Compound & Space group & System & Method & Remark & Work function [eV] \\
\hline
In2SSeTe & Cm & isolated sheet, thickness of 3 layers & rev-vdW-DF2 & doubtful & 5.09 \\
Ti2Si & I4/mcm & (100) surface, 6.1 Å film & r2SCAN & - & 2.93 \\
(10-10) TaWN surface & P31m & film thickness 13.5 Å & r2SCAN+D3(BJ)-ATM & - & 4.26 \\
(110) CsNa2Bi surface & Fm-3m & film thickness 8.6 Å & TM & - & 2.89 \\
(001) CaPt4Ge2 surface & P4_2/mnm & film thickness 9.8 Å & TM & - & 4.44 \\
Mn2ZnC & P63/mmc & (10-10) surface, 4.9 Å film & PBEsol & - & 4.44 \\
(001) Au3In surface & Pmmn & film thickness 20.5 Å & vdW-DF-cx & - & 4.79 \\
Cr2ZrS4 & - & (001)-oriented film, thickness ≈ 11 Å, indices referred to the ordered cell, Te substituted for the outermost S & HSE06 & - & 4.46 \\
(110) TiMnIrSn surface & F-43m & film thickness 8.7 Å & LDA & - & 4.22 \\
(0001) ScPt3Ga3 surface & R-3 & film thickness 11.7 Å & PBEsol & - & 3.09 \\
(110) Au2Cu8Ge surface & C2/m & film thickness 9.6 Å & LDA & - & 4.95 \\
RuPd5GeSi2 & Amm2 & (110) surface, 5.2 Å film & HSE06 & - & 4.54 \\
Au2Cu3 & R-3m & (0001) surface, 7.1 Å film & HSE12 & doubtful & 4.56 \\
Hf2Zr3C5 & C2/m & (100) surface, 14.2 Å film & r2SCAN & - & 3.58 \\
(110) Hf3TaRh2 surface & P4/mmm & film thickness 9.2 Å & LDA & - & 4.32 \\
(10-10) Rb2LiTiCl6 surface & P-3m1 & film thickness 18.1 Å & SOGGA & - & 3.31 \\